Calculated properties

| compound | symmetry | system | theory | result |
|---|---|---|---|---|
| KCuPdSe₅ (potassium copper palladium selenide) | P2₁/m | - | r²SCAN | volume per atom 24.9 A^3/atom |
| K2SrIn7 | Cmcm | - | r²SCAN | E_f -0.38 eV per atom |
| Zr4Ni3Ir | Pmm2 | neutral Ni vacancy | r²SCAN | net moment change per monovacancy (ΔM_vac) 0.00 μ_B |
| Fe₁₀OF₁₉ | Amm2 | - | r2SCAN+U | ρ_calc 4.29 g/cc; energy relative to the most stable decomposition products 10 meV/atom |